DFT results

LiSb3O4I2 (space group #38)
functional: DFT-LDA
remark: doubtful: it includes the strain energy of another functional's geometry
ΔEf: -1.50 eV per atom

niobium diphosphide (NbP2) (space group #12), +1.2% uniaxial strain along [010]
functional: GGA-PBEsol
energy relative to the unstrained structure: 1.700 meV per atom
uniaxial stress (+ tensile, − compressive): 2.877 GPa

NbZn2Ga (space group P4/mmm)
functional: r2SCAN meta-GGA
N(E) within ~0.2 eV of EF: 0.200 states/eV per atom
average Fermi velocity: 7.811 10⁵ m/s
isotropically averaged Drude plasma energy: 5.011 eV
intraband plasma frequency ωp (E ∥ ab): 5.069 eV
intraband plasma frequency ωp (E ∥ c): 4.893 eV
ρ × λ (directional average): 17.52 10⁻¹⁶ Ω m²

Cu3Ga3SiSe8 (space group #81)
functional: PET-OMAD-S (machine-learned potential)
ΔEf: -0.45 eV per atom